First-principles data

amorphous HfO<sub>2</sub> surface with an OH density of 6.7 nm⁻², reaction GeH4 → GeH3* + H* (with the H going to the surface's O), cell footprint 1.19 nm² | r²SCAN+rVV10 (remark: one patch of a glass that a learned potential made; other bonds change too) | transition-state Bader charge of the reacting Hf atom 2.68 e | transition-state Bader charge of the reacting O atom -1.26 e | transition-state Bader charge of the reacting Ge atom 0.78 e | transition-state Bader charge of the reacting H atom 0.32 e